Within r2SCAN, Ba2MnN3 (No. 64) is found to have an electron effective mass along c of 1.1 m_e, a conduction-band effective mass along a of 2.2 m_e and a conduction-band effective mass along b of 3.4 m_e.
Within r2SCAN, BaIrPdIn2 (No. 129) is found to have a free-carrier plasma frequency of 3.99 eV, a Fermi velocity vF (rms) of 5.01 ×10⁵ m/s, a λ × ρ0 of 16.4 ×10⁻¹⁶ Ω m², a minimum plasma frequency of 2.95 eV, a ħω_p (max) of 4.42 eV and a product of resistivity and electron mean free path along the most favourable axis of 13.4 ×10⁻¹⁶ Ω m².
BaAuAl2Si (I4mm) was studied in r2SCAN, where its formation energy equals -0.55 eV/atom.
Within r2SCAN+SOC, MnRuIr4 (No. 47) is found to have a MAE density of 5.15 MJ/m³ and a magnetocrystalline energy of 2.7 meV per magnetic atom.
Within r2SCAN+rVV10, C17H12O3S (No. 4) is found to have an electric field gradient (EFG) Vzz at sulfur nuclei of -23.4 ×10²¹ V/m², an asymmetry parameter η of the S EFG tensor of 0.76, an unsigned quadrupole coupling constant (QCC) of S of 39.3 MHz and a highest pure quadrupole resonance frequency of sulfur of 21.4 MHz.
Within r2SCAN+U, β-VO(SO4) (No. 62) is found to have a compression modulus of 63 GPa.
Ra5SrO6 (C2/m) was studied in r2SCAN, where its electron effective mass along [101] equals 0.45 m_e, its conduction-band effective mass along b equals 0.48 m_e and its electron effective mass along [10−1] equals 0.66 m_e.
BaSbO2I (No. 63) was studied in r2SCAN+rVV10 shifted to the HSE06 gap, where its threshold energy for direct absorption of 1 per micrometer equals 4.22 eV, its theoretical absorption threshold measured from the band-gap energy equals 0.65 eV, its threshold energy for direct absorption of 10 per micrometer equals 4.76 eV, its absorption coefficient at 589 nm from direct transitions equals 0.00 per μm and its η_max of an ideal 0.5 μm thick solar cell (direct transitions only) equals 0.1 %.
SrYAgF6 (No. 163) was studied in r2SCAN, where its energy above the convex hull equals 129 meV/atom, its E_coh equals 5.12 eV/atom and its density ρ equals 4.17 g/cm^3.
Within r2SCAN, Mo2Fe3Ge (No. 166) is found to have a resistivity–mean free path product along the worst axis of 16.6 ×10⁻¹⁶ Ω m² and a current spin polarization of 17 %.
Rh3Pt3Sn2 (No. 47) was studied in r2SCAN, where its resistivity–mean free path product along the worst axis equals 14.7 ×10⁻¹⁶ Ω m².
YbSe2 (P4/nmm) was studied in r2SCAN, where its occupation n_5d per Yb atom equals 1.9, its occupation n_4f per Yb atom equals 13.4, its centre of gravity of the occupied Yb 4f states with respect to the Fermi energy equals -1.11 eV, its occupation n_4p per Se atom equals 4.4 and its centre of gravity of the occupied Se 4p states with respect to the Fermi energy equals -2.71 eV.